zinc(II) selenide [P6₃mc], with the lattice vectors of ZnS | r²SCAN | computed band gap: 2.67 eV [expt.: unstrained ZnSe (wurtzite, P63mc): band gap 2.8 eV]
K3V8O17 [Cm] | r²SCAN | net magnetic moment: 0.32 μB per atom
HgZnSSe [R3m] | r2SCAN+D3(BJ)-ATM | computed smallest direct gap: 0.269 eV
InGaPAs [Pmm2] | LDA (remark: doubtful: the gap is so narrow that the bands may be crossed or inverted) | computed band gap: 0.12 eV
tantalum molybdenum selenide TaMoSe₄ [P-6m2] | PBE+D3(BJ) | elastic constant C33: 48.55 GPa | elastic constant C44: 19.48 GPa
cadmium zinc iodide Cd₂ZnI₆ [P-3m1] | PBE+D3(BJ) | lowest optical phonon at the zone centre (negative if imaginary): 13.73 cm⁻¹
Sc5InN6 [P4/mmm] | PET-MAD-S 1.6 (machine-learned potential) | formation energy: -1.84 eV per atom
ordered WS₀.₅Se₁.₅ [P-3m1], P-3m1 site ordering, fraction of unlike pairs = 5% | rev-vdW-DF2 | energy relative to the P3m1 order: 1.268 meV/atom